Simulation summary

Pd_4/TaC(100) (clean surface), most stable 3D or vertical isomer | r2SCAN+rVV10 | closest Pd···Pd contact within the cluster: 2.60 Å | shortest interatomic distance to C in the surface: 1.99 Å | net Bader charge of the cluster: -0.97 e | total Hirshfeld spin moment of the cluster: 0.0 Bohr magnetons | E_adh, frozen free-cluster reference (positive = bound): 9.10 eV
a 3-atom Pd cluster on bare TiC(100), lowest flat-lying form | r2SCAN+rVV10 | closest Pd···Pd contact within the cluster: 2.74 Å | shortest interatomic distance to C in the surface: 1.96 Å | net Bader charge of the cluster: -0.56 e | total Hirshfeld spin moment of the cluster: 0.0 Bohr magnetons | E_adh, frozen free-cluster reference (positive = bound): 9.06 eV